Simulation summary

one iron atom on free-standing monolayer 1H-MoSe2 with a vacancy of one molybdenum and all its six selenium neighbours, adatom at its binding site by r2SCAN+rVV10 -> Fe Bader charge 0.43 e, m_Hirshfeld(Fe) 3.42 Bohr magnetons, total magnetization 6 Bohr magnetons, minimum Fe–Se distance 2.40 Å, minimum Fe–Mo distance 2.77 Å
V_N + 2H defect close to the Si2N2O/Si(001) interface, 0.2 Å from interface 1 on the Si side by HSE06 (remark: one site in one model; the defect moves or rebonds away from this site; the passivant doesn't stay bonded at the defect; not checked against measurements) -> −ΔE for the capture of 2 free H atoms, with q = +1 before and after capture 5.16 eV, binding energy of 2 H atoms with respect to free atoms, positive for bound, Fermi level at the Si valence-band edge 5.16 eV, dissociation energy into 2 free H atoms, Fermi level at midgap of Si 5.16 eV
indium zinc oxide (amorphous, 1 In per 5 Zn), O atom (bonded to 4 Zn; 3.97 Å from the defect) at interstitial H (charge +1; as a hydroxyl; nearest metals Zn at 2.4 Å, Zn at 2.4 Å, Zn at 2.6 Å, Zn at 2.6 Å and In at 2.7 Å) by HSE06 on r2SCAN geometries (remark: such values missed their lab check; a learned potential made the glass) -> ¹⁷O quadrupolar coupling constant C_Q 1.58 MHz
Al(EtCp)I adsorbed on Al-terminated Ni2Al3(10-11) by r2SCAN+rVV10//rev-vdW-DF2 (remark: the same calculation in rev-vdW-DF2 missed its lab check; some starts fell apart, so it may be short-lived) -> formation energy (reference phases: Al(s), CH4(g), HI(g), H2(g)) 4.87 eV
glassy MgSiO3, reaction Si-O + HBr → Si-Br + H-O of one molecule with one Si-O bond, one 1.64 Å bond selected for a low-lying TS, attacked Si [4 O], leaving O [1 Si, 2 Mg], angles 116°, 134° to the bond, product by r2SCAN+rVV10 (remark: a learned potential made the glass; other bonds change too) -> attacked-Si Bader charge 3.10 e, Bader charge on the leaving O atom -1.42 e, q_Bader(Br of the molecule) -0.71 e, Bader charge on the transferred H atom 0.59 e
β-Ga2O3 in C2/m, Al on Ga's site next to Li on Ga's site, charge 0, spin 1, on the Ga site with 4 O at a mean 1.84 Å and the Ga site with 6 O at a mean 2.00 Å, about C1 symmetry, nucleus: Ga with 4 O at 1.81 to 1.90 Å, 4.69 Å from the atom with the most spin by PBEsol on HSE06 geometries -> ⁶⁹Ga quadrupole coupling constant -19.7 MHz, net spin within the atom's Voronoi cell -0.004 electrons
gas-phase reaction Mo(N(CH3)2)4 + CH3 → Mo(CH3NCH2)(N(CH3)2)3 + CH4 by PW6B95-D3(BJ)//ωB97X-D3(BJ) (remark: the same calculation in ωB97M-V missed its lab check on transition metals' reaction enthalpies) -> ΔH_rxn at 298 K -151.6 kJ/mol
clean InAs(111)B-2×2, reaction H2O(g) → OH* + H* (dissociative adsorption) at two atoms of one trimer (bare As and bare As), 1.92 nm² cell by r2SCAN+rVV10 (remark: this method missed its lab check on barriers) -> energy barrier measured from the adsorbed state 1.47 eV, transition-state energy relative to the separated reactants 1.16 eV, reverse reaction barrier 0.76 eV, energetic span δE, max(E_j − E_i) with state j after state i 1.47 eV
amorphous phase of In-Ga-Zn-O with 1:3:6 cation stoichiometry, Zn atom (bonded to 4 O; 2.21 Å from the defect) at an O vacancy (charge +2; the missing O was bonded to 1 In, 1 Ga and 2 Zn; nearest metals Ga at 2.2 Å, Zn at 2.2 Å, Zn at 2.3 Å, In at 2.5 Å and Zn at 2.9 Å) by HSE06 on r2SCAN geometries (remark: such values missed their lab check; a learned potential made the glass) -> electric quadrupole interaction constant C_Q(⁶⁷Zn) 23.9 MHz
cubic boron nitride, pair made of a C atom occupying a N lattice site and a N-site vacancy, charge +1, spin 1/2, about Cs symmetry, nucleus: B with 4 N at 1.55 to 1.60 Å, 2.41 Å from the atom with the most spin by PBEsol on HSE06 geometries -> ¹¹B Fermi contact term A_iso 5.29 MHz, ¹¹B anisotropic hyperfine constant b (A∥ = a + 2b) 0.90 MHz, ¹¹B nuclear quadrupole coupling eQV_zz/h 0.64 MHz, net spin within the atom's Voronoi cell 0.007 electrons
wurtzite gallium nitride, pair made of a Li atom occupying a Ga lattice site and a Sc atom occupying a Ga lattice site, net magnetization 2 μB (q = 0), 1 μB (q = -1) by DD-r2SCAN (remark: the spin is unsure) -> ΔQ in the one-dimensional configuration coordinate diagram (0/-1) 1.79 amu^½ Å, maximum atomic displacement between charge states 0 and -1 0.17 Å
V2N in P-31m, O migration by the interstitial mechanism, in the fastest direction, within the (001) plane by RPBE + harmonic transition-state theory on rescaled r2SCAN geometries and vibrations (remark: not checked against measurements; one saddle of the network is mostly a move of host atoms, with an assumed prefactor) -> log10 of the diffusion coefficient in m²/s at 100 °C -26.4, log10 of the diffusion coefficient in m²/s at 400 °C -17.7, log10 of the diffusion coefficient in m²/s at 800 °C -13.7, Arrhenius activation energy E_a of diffusion at 400 °C 1.44 eV, log₁₀[D₀/(m² s⁻¹)] at 400 °C -7.0